We ran HSE06+D3(BJ) on ordered SrBiO2Br0.5Cl0.5 (Amm2) (remark: doubtful: it includes the strain energy of another functional's geometry) and found that its energy of mixing from SrBiO2Br and SrBiO2Cl in the Cmcm structure is 2.431 meV/atom.